Simulation summary

| Compound | Symmetry | Case | Method | Remark | Result |
|---|---|---|---|---|---|
| GaN | - | Mg-Li pair (Mg(Ga)–Li(Ga)), overall spin moment 2 μB when the defect charge is +1, 1 μB when it is 0 | DD-r2SCAN | the same atoms are lower as another defect; such values missed their lab check | accepting-mode phonon energy ħΩ for charge state +1, along the +1/0 configuration coordinate 38 meV; Franck–Condon relaxation energy in charge state 0 after a vertical transition from charge state +1 1.07 eV; electron–phonon coupling strength (Huang–Rhys factor) in charge state 0, from the geometry of charge state +1 23; accepting-mode phonon energy ħΩ for charge state 0, along the +1/0 configuration coordinate 42 meV; 0 K emission peak width (FWHM) for capture of a CBM electron by the +1 charge state 0.52 eV |
| β-N4Si3 | - | vacancy-B pair (Vac(N)–B(Si)), 3-fold Si-coordinated N site, mean distance 1.73 Å, total magnetic moment 1 μB for q = +1 and 0 μB for q = 0 | HSE06 | one charge is never the lowest (negative U); such values missed their lab check | accepting-mode phonon energy ħΩ for charge state +1, along the +1/0 configuration coordinate 34 meV; Franck–Condon relaxation energy in charge state 0 after a vertical transition from charge state +1 1.71 eV; electron–phonon coupling strength (Huang–Rhys factor) in charge state 0, from the geometry of charge state +1 34; accepting-mode phonon energy ħΩ for charge state 0, along the +1/0 configuration coordinate 47 meV; 0 K emission peak width (FWHM) for capture of a CBM electron by the +1 charge state 0.67 eV |
| zinc-blende GaAs | F-43m | Zn on Ga's site next to a vacancy of Ga, net spin 2 μB at charge 0 and 1 μB at charge -1 | DD-r2SCAN | the same atoms are lower as another defect; it has rearranged away from the named sites; one vibration describes it poorly; such values missed their lab check | accepting-mode phonon energy ħΩ for charge state 0, along the 0/-1 configuration coordinate 13 meV; electron–phonon coupling strength (Huang–Rhys factor) in charge state -1, from the geometry of charge state 0 45; accepting-mode phonon energy ħΩ for charge state -1, along the 0/-1 configuration coordinate 15 meV; 0 K emission peak width (FWHM) for capture of a CBM electron by the 0 charge state 0.07 eV |
| 3C-CSi | F-43m | Be incorporated on the Si sublattice (Be(Si)), overall spin moment 2 μB when the defect charge is 0, 1 μB when it is -1 | DD-r2SCAN | the spin is unsure; such values missed their lab check | accepting-mode phonon energy ħΩ for charge state 0, along the 0/-1 configuration coordinate 49 meV; Franck–Condon relaxation energy in charge state -1 after a vertical transition from charge state 0 0.56 eV; electron–phonon coupling strength (Huang–Rhys factor) in charge state -1, from the geometry of charge state 0 7.0; accepting-mode phonon energy ħΩ for charge state -1, along the 0/-1 configuration coordinate 76 meV |
| monoclinic O2Zr | P2_1/c | Be incorporated on the Zr sublattice (Be(Zr)), spin-polarized, total moment 0 μB at charge state 0 and 1 μB at charge state -1, not the lowest-energy structure but a metastable one at charge state -1 | HSE06 | it has rearranged away from the named sites; the same atoms are lower as another defect; one charge is never the lowest (negative U); one vibration describes it poorly; such values missed their lab check | accepting-mode phonon energy ħΩ for charge state 0, along the 0/-1 configuration coordinate 106 meV; accepting-mode phonon energy ħΩ for charge state -1, along the 0/-1 configuration coordinate 42 meV |
| rutile SnO2 | P42/mnm | Cu on Sn's site, net spin 3 μB at charge 0 and 2 μB at charge -1 | HSE06 | the spin is unsure; such values missed their lab check | accepting-mode phonon energy ħΩ for charge state 0, along the 0/-1 configuration coordinate 29 meV; Franck–Condon relaxation energy in charge state -1 after a vertical transition from charge state 0 1.11 eV; electron–phonon coupling strength (Huang–Rhys factor) in charge state -1, from the geometry of charge state 0 28; accepting-mode phonon energy ħΩ for charge state -1, along the 0/-1 configuration coordinate 34 meV; 0 K emission peak width (FWHM) for capture of a CBM electron by the 0 charge state 0.51 eV |
| InGaZnO4 | P2/m | F on O's site next to interstitial F, with its cations ordered, on the O site with 2 Ga + 2 Zn neighbours at a mean 1.99 Å, net spin 2 μB at charge +2 and 1 μB at charge +1, in a metastable form at charge +1 | DD-r2SCAN | such values missed their lab check | accepting-mode phonon energy ħΩ for charge state +2, along the +2/+1 configuration coordinate 29 meV; Franck–Condon relaxation energy in charge state +1 after a vertical transition from charge state +2 1.33 eV; electron–phonon coupling strength (Huang–Rhys factor) in charge state +1, from the geometry of charge state +2 40; accepting-mode phonon energy ħΩ for charge state +1, along the +2/+1 configuration coordinate 29 meV; 0 K emission peak width (FWHM) for capture of a CBM electron by the +2 charge state 0.51 eV |
| polar orthorhombic HfO2 | Pca2_1 | Sr incorporated on the Hf sublattice (Sr(Hf)), overall spin moment 1 μB when the defect charge is +1, 0 μB when it is 0 | DD-r2SCAN | the same atoms are lower as another defect; such values missed their lab check | accepting-mode phonon energy ħΩ for charge state +1, along the +1/0 configuration coordinate 28 meV; Franck–Condon relaxation energy in charge state 0 after a vertical transition from charge state +1 1.45 eV; electron–phonon coupling strength (Huang–Rhys factor) in charge state 0, from the geometry of charge state +1 43; accepting-mode phonon energy ħΩ for charge state 0, along the +1/0 configuration coordinate 30 meV; 0 K emission peak width (FWHM) for capture of a CBM electron by the +1 charge state 0.57 eV |